Calculated properties

Task: estimate the DFT-PBEsol result for Ta5Zr2TiSi4 (space group Cmm2) (under uniaxial strain of -3% in the [010] direction).
Answer: DOS within ~0.4 eV of EF 0.581 states/eV per atom and longitudinal stress in uniaxial tension (+) or compression (−) -9.690 GPa

Q: What does DFT-PBEsol give for Ru6ThLaB4 (space group P6/mmm)?
A: The DOS within ~0.4 eV of EF is 0.691 states/eV per atom.

Q: What does DFT-PBE give for CoZnO2 (space group P3m1) (spins alternating (10-10) planes) (remark: doubtful)?
A: The DOS within ~0.4 eV of EF is 0.207 states/eV per atom.

Task: estimate the DFT-PBEsol result for In4YAs3N8 (space group P3m1).
Answer: DOS within ~0.4 eV of EF 0.107 states/eV per atom

Q: What does DFT-PBEsol give for TaHfSi (space group Pnma) (at the lattice parameters of HfMoSi)?
A: The DOS within ~0.4 eV of EF is 0.493 states/eV per atom.

Task: estimate the DFT-r2SCAN result for CoNi2B3 (space group Amm2).
Answer: DOS within ~0.4 eV of EF 0.374 states/eV per atom

Q: What does optB88-vdW give for WNbS3Se (space group C2/m) (under biaxial strain of -1.5% in the (100) plane) (remark: doubtful)?
A: The DOS within ~0.4 eV of EF is 0.476 states/eV per atom.

Task: estimate the DFT-PBE result for RuMn3O8 (space group Pm) (-0.8% uniaxial strain along [100]) (remark: not the ground state; doubtful).
Answer: DOS within ~0.4 eV of EF 0.237 states/eV per atom, electron spin polarization in an energy window around EF 37.25 %, maximum spin magnetic moment on a single atom 2.781 μ_B, elastic strain energy 0.231 meV/atom and longitudinal stress in uniaxial tension (+) or compression (−) -0.569 GPa

Q: What does DFT-PBEsol give for Ni2MoTiSi2 (space group Pmc2_1)?
A: The DOS within ~0.4 eV of EF is 0.630 states/eV per atom.

Q: What does DFT-PBEsol give for an ultrathin sheet of nickel oxide?
A: The DOS within ~0.4 eV of EF is 0.933 states/eV per atom, the electron spin polarization in an energy window around EF is -50.13 % and the maximum spin magnetic moment on a single atom is 0.916 μ_B.

Task: estimate the DFT-PBEsol result for VTaO4 (space group I41md).
Answer: DOS within ~0.4 eV of EF 0.356 states/eV per atom, electron spin polarization in an energy window around EF 93.62 % and maximum spin magnetic moment on a single atom 1.734 μ_B

Task: estimate the DFT-r2SCAN result for Ag2CuAl (space group Cm) (Cm order with 100% unlike pairs).
Answer: DOS within ~0.4 eV of EF 0.258 states/eV per atom

Task: estimate the DFT-r2SCAN result for Fe3Co4PtPd4 (space group Pmm2) (-2.25% biaxial strain in the (010) plane, other dimensions held).
Answer: DOS within ~0.4 eV of EF 0.570 states/eV per atom, electron spin polarization in an energy window around EF -51.07 % and maximum spin magnetic moment on a single atom 3.218 μ_B

Q: What does DFT-PBEsol give for ThReB4 (space group Cmmm) (-1% biaxial strain in the (001) plane)?
A: The DOS within ~0.4 eV of EF is 0.269 states/eV per atom, the elastic strain energy is 3.760 meV/atom and the ⟨σ∥⟩ (tension positive) is -5.634 GPa.

Q: What does vdW-DF-C09 give for NbTa2CN2 (space group Imm2) (under biaxial strain of -1% in the (001) plane)?
A: The DOS within ~0.4 eV of EF is 0.237 states/eV per atom.

Task: estimate the DFT-PBEsol result for Bi2Y (space group Cmce).
Answer: DOS within ~0.4 eV of EF 0.402 states/eV per atom

Task: estimate the DFT (LDA) result for MoHf4W3Si8 (space group Pm) (at the lattice parameters of W3Ti4MoSi8).
Answer: DOS within ~0.4 eV of EF 0.495 states/eV per atom

Task: estimate the DFT (LDA) result for WVO5 (space group Pmn2_1) (under biaxial strain of +2.4% in the (001) plane, other dimensions fixed).
Answer: DOS within ~0.4 eV of EF 0.208 states/eV per atom, electron spin polarization in an energy window around EF 66.72 % and maximum spin magnetic moment on a single atom 0.795 μ_B

Task: estimate the DFT-PBE result for Ru2Ni3Zn (space group P4/mmm) (on the lattice of Fe2Ni3Zn).
Answer: DOS within ~0.4 eV of EF 1.006 states/eV per atom

Q: What does DFT-PBE give for Al3Ga3N5P (space group P3m1) (under uniaxial strain of +1% in the [1-100] direction)?
A: The DOS within ~0.4 eV of EF is 0.051 states/eV per atom, the elastic strain energy is 0.861 meV/atom and the longitudinal stress in uniaxial tension (+) or compression (−) is 2.278 GPa.

Task: estimate the DFT-PBE result for CrMo2Ta3N6 (space group C2/m) (under biaxial strain of -1.5% in the (001) plane).
Answer: DOS within ~0.4 eV of EF 0.374 states/eV per atom, elastic strain energy 10.06 meV/atom and ⟨σ∥⟩ (tension positive) -10.41 GPa

Q: What does DFT-PBEsol give for Ni6Pt2GeSi7 (space group Pm) (at 5 GPa)?
A: The DOS within ~0.4 eV of EF is 0.293 states/eV per atom.

Q: What does DFT-PBEsol give for NiPt3Si4 (space group Cmc2_1) (under biaxial strain of -3% in the (001) plane)?
A: The DOS within ~0.4 eV of EF is 0.267 states/eV per atom and the ⟨σ∥⟩ (tension positive) is -10.40 GPa.

Q: What does GFN1-xTB (tight binding) give for SbB7N8 (space group Amm2)?
A: The DOS within ~0.4 eV of EF is 0.231 states/eV per atom.